Within ωB97M-V/SMD//B3LYP-D4 with no outer waters, [Co(C2H8N2)(OH)(H2O)2]⁺ dissolved in water (trigonal bipyramidal, quartet, ligand bound by 2 amine N; ligand, in any protonation state: ethylenediamine) is found to have a lowest Wiberg bond order from Co to the ligand's amine N of 0.21, a highest Wiberg bond order from Co to the ligand's amine N of 0.23, a Wiberg bond order from Co to hydroxide of 0.36, a lowest Wiberg bond order from Co to water of 0.10 and a highest Wiberg bond order from Co to water of 0.17.